Computed values

DFT-HSE06 run on Al5As4Sb (space group Imm2) finished: V/N = 24.0 A^3/atom
DFT-HSE06 run on FeCo3 (space group P-6m2) (remark: doubtful) finished: V/N = 12.2 A^3/atom
AM05 run on Hf2Se (dihafnium selenide) (space group P63/mmc) finished: V/N = 20.2 A^3/atom
DFT-PBEsol run on Ni3AlZn2Ga (space group C2/m) finished: V/N = 12.9 A^3/atom
PET-MAD-S 1.6 (machine-learned potential) run on Ru2TaVO8 (space group Imm2), biaxially strained by -1.2% in the (010) plane finished: V/N = 10.4 A^3/atom
DFT-r2SCAN run on Ta2MoPd9 (space group P4/mmm) finished: V/N = 15.4 A^3/atom
rev-vdW-DF2 run on CaAgTeBr (space group R-3m) finished: V/N = 29.2 A^3/atom
r²SCAN-L run on Pb3CdSe4 (space group P4/mmm), -2% biaxial strain in the (100) plane finished: V/N = 27.6 A^3/atom
PET-OMat-S (machine-learned potential) run on TiVF6 (space group I4/mmm) finished: V/N = 15.8 A^3/atom
SevenNet-0 (machine-learned potential) run on VCrB8 (space group Pmn21), 8 GPa finished: V/N = 7.4 A^3/atom
PET-OMat-S (machine-learned potential) run on Sn7S2Se2Te3 (space group C2/m) finished: V/N = 29.1 A^3/atom
DFT-r2SCAN run on Sn2Te3 (space group P1), biaxially strained by +0.5% in the (001) plane finished: V/N = 34.8 A^3/atom
DFT-r2SCAN run on Cs2PdS2 (space group Cmc21), biaxially strained by -2.4% in the (100) plane finished: V/N = 29.2 A^3/atom
DFT-r2SCAN run on SrCaRh2In8 (space group Pmm2) finished: V/N = 23.6 A^3/atom
EAM (force field) run on Ti3Al7 (space group C2/m), biaxially strained by -1.2% in the (001) plane finished: V/N = 16.4 A^3/atom
SevenNet-l3i5 (machine-learned potential) run on Ni2CoCuIn2 (space group P3m1) finished: V/N = 14.1 A^3/atom